Calculated properties

bare TiN(100) versus amorphous SiO2 with 4.1 OH per nm², initial uptake of MoO2Br2 after the inhibitor butanethiol (100 Pa; a layer with a one-molecule gap in each cell wherever it stays), precursor at 10 Pa
functional: transition-state theory on optB88-vdW//r²SCAN+rVV10 (no better than guessing on published processes)
remark: r2SCAN+rVV10 missed its lab check on sticking probabilities; first steps on ideal surfaces, not a film's selectivity; one patch of a glass that a learned potential made; the limits are for a further step that takes 1 s or no time; the slab has a lower form; this approach missed its lab check on selectivity; uptake on TiN(100) is rough
lower limit of log10 of the uptake rate on TiN(100) over that on SiO2 (250 °C): -3.7
lower limit of log10 of the uptake rate on TiN(100) over that on SiO2 (400 °C): -2.8
lower limit of log10 of the uptake rate on TiN(100) over that on SiO2 (550 °C): -2.8
upper limit of log10 of the uptake rate on TiN(100) over that on SiO2 (250 °C): -0.8
upper limit of log10 of the uptake rate on TiN(100) over that on SiO2 (400 °C): -0.6
upper limit of log10 of the uptake rate on TiN(100) over that on SiO2 (550 °C): -1.0